## amorphous In-Zn oxide (In:Zn = 2:1), In atom (neighbours O at 2.06, 2.07, 2.14, 2.19 and 2.23 Å; nearest metal Zn at 3.04 Å; 2.48 Å from the defect) at an O vacancy (charge +2; the missing O was bonded to 3 In; nearest metals In at 2.0 Å, In at 2.5 Å, In at 3.4 Å, In at 3.5 Å and In at 3.7 Å)
HSE06 on r2SCAN geometries results
remark: such values missed their lab check, which had only other elements; a learned potential made the glass
C_Q (e²qQ/h) of ¹¹⁵In: 235 MHz
quadrupole asymmetry parameter η: 0.82

## amorphous In-Ga-Zn-O (In:Ga:Zn = 3:1:1), In atom (bonded to 6 O at 2.13 to 2.27 Å), pristine, quenched model 5
r2SCAN with semicore states results
remark: such values missed their lab check, which had only other elements; a learned potential made the glass
C_Q (e²qQ/h) of ¹¹⁵In: -127 MHz

## amorphous In-Ga mixed oxide with a molar In-to-Ga ratio of 3:1, In atom (bonded to 5 O; to 6 O without the defect; 2.37 Å from the defect) at an O vacancy (charge 0; the missing O was bonded to 3 In and 1 Ga; nearest metals In at 1.5 Å, In at 2.4 Å, Ga at 2.5 Å, In at 2.6 Å and In at 2.8 Å)
r2SCAN results
remark: such values missed their lab check, which had only other elements; a learned potential made the glass; it may ionize in a larger cell; includes a lasting rearrangement of the glass
C_Q (e²qQ/h) of ¹¹⁵In: 212 MHz
quadrupole asymmetry parameter η: 0.55

## amorphous In-Ga-Zn-O (In:Ga:Zn = 3:2:1), In atom (bonded to 6 O; 2.74 Å from the defect) at an O vacancy holding two H (charge +2; as one H on metal and a hydroxyl; the missing O was bonded to 3 In and 1 Ga; nearest metals In at 2.1 Å, In at 2.2 Å, Ga at 2.4 Å, In at 2.4 Å and Ga at 3.7 Å)
LAK on r2SCAN geometries results
remark: such values missed their lab check, which had only other elements; a learned potential made the glass
C_Q (e²qQ/h) of ¹¹⁵In: 169 MHz

## amorphous In-Ga mixed oxide with a molar In-to-Ga ratio of 2:1, In atom (bonded to 7 O at 2.11 to 2.46 Å), pristine, quenched model 5
r2SCAN with semicore states results
remark: such values missed their lab check, which had only other elements; a learned potential made the glass
C_Q (e²qQ/h) of ¹¹⁵In: 131 MHz

## amorphous In-Ga-Zn-O (In:Ga:Zn = 4:1:1), In atom (bonded to 4 O and 1 H; to 6 O without the defect; 2.18 Å from the defect) at an O vacancy with one H 4.0 Å away (charge -1; as H on metal; the missing O was bonded to 4 In; the metals nearest to the vacant site are In at 1.7 Å, In at 1.9 Å, In at 2.0 Å, Zn at 3.7 Å and Ga at 3.8 Å)
HSE06 on r2SCAN geometries results
remark: such values missed their lab check, which had only other elements; a learned potential made the glass; metals trap two of the electrons, and in HSE06 such forms are almost never as stable as charge +1
C_Q (e²qQ/h) of ¹¹⁵In: -277 MHz

## amorphous In-Ga-Zn-O (In:Ga:Zn = 5:1:3), In atom (neighbours O at 2.04, 2.20, 2.21, 2.35 and 2.43 Å; H at 1.89 Å; nearest metal Zn at 3.18 Å; 1.89 Å from the defect) at an O vacancy with one H 3.7 Å away (charge +1; as H on metal; the missing O was bonded to 3 In and 1 Zn; the metals nearest to the vacant site are Zn at 1.6 Å, In at 2.1 Å, In at 2.6 Å, Zn at 3.0 Å and In at 3.0 Å)
r2SCAN results
remark: such values missed their lab check, which had only other elements; a learned potential made the glass
C_Q (e²qQ/h) of ¹¹⁵In: -282 MHz
quadrupole asymmetry parameter η: 0.68

## amorphous In2O3 (a-In2O3), In atom (bonded to 5 O; 3.28 Å from the defect) at interstitial H (charge -1; as H on metal; nearest metals In at 1.8 Å, In at 2.0 Å, In at 3.1 Å, In at 3.2 Å and In at 3.2 Å)
HSE06 on r2SCAN geometries results
remark: such values missed their lab check, which had only other elements; a learned potential made the glass; usually not the lowest form at this charge
C_Q (e²qQ/h) of ¹¹⁵In: 189 MHz